Computed values

crystal  symmetry  system  method  result
CuGaSSe  Pmm2  +1% (001) biaxial strain  GGA-PBE  E(ε) − E(0) 1.037 meV/atom; average of the two in-plane principal stresses (tension taken as positive) 0.822 GPa
ZrTi2 intermetallic  P6/mmm  +1.5% biaxial strain parallel to (0001), zero out-of-plane strain  GGA-PBEsol  wavenumber of the lowest-lying optical phonon at the Brillouin zone centre (negative if imaginary) 110.9 cm⁻¹